Calculations on the reaction IrF6(g) + 3 H2(g) → Ir(s) + 6 HF(g) with RPBE//rev-vdW-DF2 (remark: this method missed its lab check, putting depositions too far uphill) yield a reaction energy from total electronic energies of -5.96 eV, a Gibbs free energy change at 200 °C for gaseous reactants and products each at 1 bar of -7.17 eV, a Gibbs free energy change at 300 °C for gaseous reactants and products each at 1 bar of -7.50 eV and a Gibbs free energy change at 400 °C for gaseous reactants and products each at 1 bar of -7.82 eV. Calculations on SiCl2 on the Si-terminated C49-TiSi2(021) surface (a < c < b) with r²SCAN+rVV10//rev-vdW-DF2 (remark: the same calculation in rev-vdW-DF2 missed its lab check on binding energies) yield an adsorption free energy in the harmonic approximation at 200 °C and 10 Pa of -1.22 eV, an adsorption free energy in the harmonic approximation at 300 °C and 10 Pa of -0.97 eV and an adsorption free energy in the harmonic approximation at 400 °C and 10 Pa of -0.71 eV. With rev-vdW-DF2, we obtain for CCCCHO adsorbed on Ru(10-11) a net Bader charge of the adsorbate of -1.14 e, a ΔWF on adsorption, 0.93 nm² per adsorbate of -0.36 eV and a highest harmonic vibrational frequency of the adsorbate of 2964 1/cm. With PBE0-D3(BJ), we obtain for gaseous SiClF3 a Si-F bond distance of 1.57 Å and a Si-Cl bond distance of 2.00 Å. Calculations on a kink in the step along [1-11] on the (110) surface of Mo (molybdenum) (Im-3m, #229) (non-reconstructed (17 14 -5) vicinal model, 11.7 Å between kinks, 9.1 Å terraces, Mo site with CN = 13 for r_cut = 3.25 Å) with DFT-PBEsol yield an outward relaxation perpendicular to the vicinal surface relative to the bulk-terminated position of 0.07 Å, an average relative bond-length change Δd/d_bulk of -0.7 % and an occupied d-band center relative to the Fermi level of -2.64 eV. With r²SCAN+rVV10, we obtain for Hf0.5Zr0.5O2 with tungsten on 12.5% of its cation sites and charge-compensating vacancies on 6.25% of its cation sites, in the polar orthorhombic Pca2_1 phase (no applied stress, one quasirandom Zr14Hf12W4O64 supercell, single-domain homogeneous reversal, Pbcm-mediated, O crossing from one side of the cation planes to the other) (remark: the polar phase is strongly distorted) a mean anion displacement between the two polarization states, relative to the cations of 0.870 Å and an effective charge per anion over the polarisation reversal path of -2.06 e. With LAK on r²SCAN geometries, we obtain for a Ga atom (bonded to 5 O; 3.11 Å from the defect) at an O vacancy (charge +2; the missing O was bonded to 1 Ga and 2 Zn; nearest metals Ga at 2.0 Å, Zn at 2.1 Å, Zn at 2.7 Å, Ga at 3.1 Å and Ga at 3.1 Å) in amorphous InGaZnO4 cooled from the melt at 3 K/ps (remark: such values missed their lab check; a learned potential made the glass; the structure isn't a minimum in HSE06; includes a lasting rearrangement of the glass) a C_Q (e²qQ/h) of ⁷¹Ga of -19.9 MHz. Calculations on Fe on a lattice site in Cu (copper) (Fm-3m, #225) with RPBE yield a m_loc(Fe defect), sign relative to the total moment of the cell of 2.81 Bohr magnetons. Calculations on the Y-Au compound YAu2 (I4/mmm, #139) ((110)-oriented single crystal, current direction [1-11], completely diffuse boundary scattering at the surfaces) with r²SCAN + a Boltzmann size-effect model (remark: not checked against measurements; its bulk resistivity comes from a calculation that missed its lab check) yield a ρ_film (5 nm, 295 K) of 23.2 μΩ cm, a ρ_film (10 nm, 295 K) of 16.7 μΩ cm and a ρ_film (20 nm, 295 K) of 13.2 μΩ cm. With HSE06//r²SCAN+rVV10, we obtain for initially bare Si0.5Ge0.5(100), with buckled dimers (p(2×2)), after adsorbing 1.6 Br per nm² (1.23 nm² cell) (remark: one random arrangement of the alloy; r2SCAN+rVV10 missed its lab check on level shifts) a highest occupied energy level in the top half of the slab with respect to vacuum of -5.67 eV and a lowest unoccupied eigenvalue of the upper half of the slab, aligned to the vacuum level of -4.71 eV. Calculations on a single Ru adatom on bare CoSi2(111), ending in a Si-Co-Si trilayer (unreacted with the surface) with r²SCAN+rVV10 (remark: this method missed its lab check) yield an atomic binding energy to the surface, referenced to the atom in vacuum (positive if bound) of 6.94 eV. With CCSD(T)//ωB97X-D3(BJ), we obtain for the gas-phase dissociative ionization e⁻ + nPrCOOH → CH3CH2CHC(O)OH⁺ (rearranged) + H + 2 e⁻ (parent molecule: butyric acid) a thermochemical threshold at 0 K of 10.70 eV. With HSE06 ΔSCF on r²SCAN+rVV10 geometries, we obtain for a surface O atom (bonded to Si, and to Hf of the adsorbate; 0.3 Å below the adsorbate-free surface's top heavy atom) beside the adsorbed product of the step O-Hf(OMe)3* + H2S → O-Hf(OMe)2(SH)* + MeOH (earlier: Hf(OMe)4 monomer binds at O-H and loses OMe as MeOH) on α-cristobalite SiO2(101) with 4.9 Q³ silanols/nm² (θ = 0.61 nm⁻²) (remark: its lab check passed, but had no case like this; the product may have lower forms) an O 1s core-electron binding energy (CEBE) from the adsorbate-free substrate's vacuum level on a scale anchored to one measured line of 536.81 eV and a ΔBE(O 1s) vs. the substrate peak of -1.14 eV. Calculations on bis(ethylcyclopentadienyl)ruthenium adsorbed on a full inhibitor layer of acetylacetone (enol) (bound by Hacac + OH* → C5H7O2* + H2O; 3.1 per nm²) on amorphous Ta2O5 surface with an OH density of 4.7 nm⁻² (1.27 nm² periodic slab, gas held at 10 Pa) with transition-state theory on ωB97M-V//r²SCAN+rVV10 (remark: not checked against measurements; crowded by its periodic images; one patch of a glass that a learned potential made; the slab has a lower form; with estimated vibrations) yield a log10 of the equilibrium fractional coverage of the molecular (non-dissociated) precursor state at 250 °C, ignoring its reactions of -4.8. With r²SCAN+rVV10, we obtain for TiCl4 adsorbed on the clean, buckled-dimer Ge(100)-p(2×2) surface (molecular adsorbate, areal density 0.78 nm⁻²) a minimum Ti-Ge distance between adsorbate Ti and surface Ge of 2.60 Å, a minimum Cl-Ge distance between adsorbate Cl and surface Ge of 2.44 Å and a largest change in Ti-Cl bond length on adsorption of 0.251 Å. With RPBE//rev-vdW-DF2, we obtain for SiH3Cl adsorbed on Si-terminated NiSi2(111) precovered with 2.6 dmap per nm² (1.54 nm² cell, dmap: 1-dimethylamino-2-propoxide) (remark: the same calculation in rev-vdW-DF2 missed its lab check on clean surfaces; an adsorbed state may be short-lived; the clean surface's cell may differ in width) a change in adsorption energy relative to the clean surface (positive = weaker binding) of 0.40 eV. Calculations on a surface Al atom (bonded to 4 O, and to C of the adsorbate; 1.5 Å below the adsorbate-free surface's top heavy atom) beside reacted AlMe3 (split into C2H6Al (on O) and CH3 (on Al)) on OH-terminated amorphous Al2O3 (7.2 OH nm⁻²) (θ = 0.90 nm⁻²) with HSE06 ΔSCF on r²SCAN+rVV10 geometries (remark: its lab check passed, but had no case like this; one small patch, and a learned potential made the glass; the surface is metastable, as it has a lower form; its calibration, in a metal, may not carry over; other products may be lower) yield an Al 2p3/2 core-electron binding energy (CEBE) from the adsorbate-free substrate's vacuum level on a scale anchored to one measured line of 78.90 eV. Calculations on gaseous WOBr2⁻ (doublet, anion of: dibromooxotungsten) with r²SCAN-D4//ωB97X-D3(BJ) yield a quartet-state electronic energy with respect to the doublet state of 0.35 eV. With rev-vdW-DF2, we obtain for the reaction of the adsorbed tetramethylethylenediamine complex Ni(tmeda)Cl2 with adsorbed AlH3 to yield the adsorbates Ni(tmeda)Cl and AlH3Cl on NiAl(110) terminated by aluminum and nickel (tmeda: tetramethylethylenediamine) (remark: this method puts whole depositions too far uphill) a reaction energy E_rxn, non-interacting separate adsorbates of -1.54 eV. With r²SCAN+rVV10, we obtain for coherently strained V on Al(111) (θ = 2 ML) an E_vac − EF of 3.93 eV, a minimum first-layer–substrate Al distance of 2.70 Å, an absolute value of the Hirshfeld-projected spin moment per atom, top layer of 1.82 Bohr magnetons and an εd − EF (top layer) of 0.74 eV. With HSE06 on r²SCAN+rVV10 geometries, we obtain for the 180° domain wall parallel to (21-30) in SiC (wurtzite, P6_3mc) (IDB* domain wall, kink-to-kink distance 2½ cells, elementary step carried by the kinks already present) (remark: not checked against measurements; small changes of the gap are unreliable) a calculated energy band gap (of a single domain, on the supercell's k-mesh) of 3.21 eV, a calculated energy band gap (with the walls, on the supercell's k-mesh) of 3.28 eV, a VBM energy measured from the VBM of a single domain of 0.01 eV and a conduction band edge relative to a single domain's of 0.08 eV. With LAK on r²SCAN geometries, we obtain for a Zn atom (bonded to 4 O at 1.85 to 2.03 Å) in amorphous Ga-Zn-O with Ga:Zn = 1:5 (quenched structure 1, no defects) (remark: such values missed their lab check; a learned potential made the glass) a QCC C_Q for Zn-67 of -24.3 MHz. With transition-state theory on rev-vdW-DF2//r²SCAN+rVV10, we obtain for the reaction N-H* + Ru(acac)3 → N-Ru(acac)2* + Hacac (Ru(acac)3 = tris(acetylacetonato)ruthenium) at a full inhibitor layer of acetic acid (bound by AcOH + NH2* → C2H3O2* + NH3; 4.3 per nm²), less one molecule per cell, on amorphous Si3N4 with 4.3 NH2 and 4.3 NH per nm² (1.16 nm² cell, gas at 10 Pa) (remark: not checked against measurements; from a constrained structure, not a true saddle; its edge-sharing tetrahedra may be unusually reactive; one patch of a glass that a learned potential made; the slab has a lower form; with estimated vibrations) an activation energy of the reaction from the adsorbed state, from the local Arrhenius slope at 250 °C of 2.78 eV, a decadic logarithm of the rate coefficient in s⁻¹ for reaction out of the adsorbed state at 250 °C of -15.2 and a log10 of the reactive uptake coefficient at 250 °C of -25.4. With PBEsol at r²SCAN's lattice, we obtain for a Si atom occupying an In lattice site in bixbyite indium sesquioxide (charge +1, S6 symmetry, local vibrational mode: the 2nd highest of 3 found about its light atoms, in a phonon gap) (remark: its lab check passed, but had no case like this; further local modes may be missing; may lie within the host's longitudinal optical band) a harm. freq. of 261 1/cm. With transition-state theory on r²SCAN-D4//PBE0-D3(BJ), we obtain for the gas-phase reaction TiCp2Me2 + H2 → TiCpHMe2 + CpH (remark: not checked against measurements) a log10 of the rate per molecule in s⁻¹ at a co-reactant partial pressure of 100 Pa and 200 °C of -16.9, a log10 of the rate per molecule in s⁻¹ at a co-reactant partial pressure of 100 Pa and 300 °C of -13.1 and a log10 of the rate per molecule in s⁻¹ at a co-reactant partial pressure of 100 Pa and 400 °C of -10.4. With DFT-HSE06, we obtain for interstitial H near the Al2O3/GaN(0001) interface (N-face (000-1) GaN/Al2O3 interface 2, 0.8 Å on the GaN side, bonded to 1 N in charge state +1, to 3 Al in charge state -1) (remark: one site in one model; its depth differs with its charge; this method missed its lab check) a (+1/-1) charge transition level above the VBM of GaN of 2.93 eV, a thermodynamic transition level (+1/-1), energy below the conduction band edge of GaN of 0.28 eV, a (+1/-1) charge transition level above the a-Al2O3 VBM of 4.38 eV and a CTL (+1/-1) depth below the a-Al2O3 CBM of 1.06 eV. With LDA on r²SCAN+rVV10 geometries, we obtain for a polar Pca2_1 Hf0.5Zr0.5O2(111) slab between the (0001) faces of two ruthenium electrodes shorted together (6 cation planes thick, ordered alloy, hcp Ru strained to fit the film, abrupt single-domain model, polarization counted from cubic fluorite, with 1/2 O removed and 1/2 N added for each outermost cation at its top interface) (remark: not checked against measurements; such voltages were far off in lab checks, mostly with the wrong sign) a built-in bias from the top-minus-bottom electron barrier difference at zero electric displacement of -0.21 V. Calculations on a neutral In atom on Si's site in clean Si(001)-2×1, with its top layer of Ge (2.36 nm² cell) with r²SCAN+rVV10 (remark: this method missed its lab check; includes a rearrangement of the surface; may include the trapping of the dopant's carrier) yield an E_seg(9→4), site below a dimer row, negative = favourable of -0.45 eV. With ωB97M-V//ωB97X-D3(BJ), we obtain for the gas-phase dissociation GaMe2(SiH3) → GaMe2 + SiH3 (remark: not checked against measurements) a bond cleavage energy at 0 K of 2.96 eV. With HSE06 on r²SCAN geometries, we obtain for a Ga atom (bonded to 4 O; to 5 O without the defect; 2.39 Å from the defect) at an O vacancy (charge +2; the missing O was bonded to 2 In and 2 Ga; nearest metals In at 2.2 Å, Ga at 2.4 Å, In at 2.5 Å, Ga at 2.6 Å and Ga at 3.4 Å) in amorphous In-Ga oxide (In:Ga = 3:1) (remark: such values missed their lab check; a learned potential made the glass; includes a lasting rearrangement of the glass) a C_Q (e²qQ/h) of ⁷¹Ga of 35.2 MHz. Calculations on the Si–N bond-breaking reaction between HF2⁻ and a cluster mimicking silicon nitride (Si(OH)3-N(SiH3)2) under aqueous conditions (1 M etchant, 3 more waters treated explicitly, associative channel) with PBE0-D3(BJ)/SMD//B3LYP-D4 (remark: this method missed its lab check; ωB97M-V's Si-N barriers are far below those from measured etch rates) yield an overall free-energy barrier ΔG‡ (25 °C, largest climb from the reactants or any earlier minimum) of 65.4 kJ/mol and a log10 of the Eyring rate constant per bond (s⁻¹) at 25 °C and 1 M etchant of 1.3. Calculations on an O vacancy binding two H atoms in amorphous In-Ga-Zn-O (In:Ga:Zn = 1:2:1) (site-averaged value) with DFT-r2SCAN (remark: a learned potential made the glass; not checked against measurements; the RPA puts such levels lower in energy) yield a trap depth Ec − Et (2+/0) of -0.70 eV and an energy of the conduction band minimum relative to the (+2/0) transition level, after any downhill hop at each charge of -0.60 eV.